CoSn8 (P-62m), (10-10) surface, 20.8 Å film by vdW-DF3-opt1 (remark: doubtful: it includes the strain energy of another functional's geometry) -> γ_surf 0.4 J/m2
Ti3Nb2Al2 (R-3m), (0001) surface, 13.3 Å film by r²SCAN -> γ_surf 2.5 J/m2
RuMoV (100) surface (P4/nmm, No. 129), 7.5 Å thick film by r²SCAN -> γ_surf 3.1 J/m2
PtTiSi2 (100) surface (Pmn21, No. 31), 4.0 Å thick film by r²SCAN (remark: doubtful: the reference from which the result counts may be unsound) -> γ_surf 1.2 J/m2
NiCo2Ge2 (P-6m2), (11-20) surface, 5.8 Å film by MACE-MPA-0 (machine-learned potential) (remark: not the ground state) -> γ_surf 1.4 J/m2
La4CSe3 (010) surface (P2/c, No. 13), 8.4 Å thick film by r²SCAN -> γ_surf 0.8 J/m2
Pt4AuCu (P4/mmm), (110) surface, 3.9 Å film by PET-OMat-S (machine-learned potential) -> γ_surf 1.7 J/m2
HfTa2N (P4/nmm), (100) surface, 8.1 Å film by GGA-PBEsol -> γ_surf 2.7 J/m2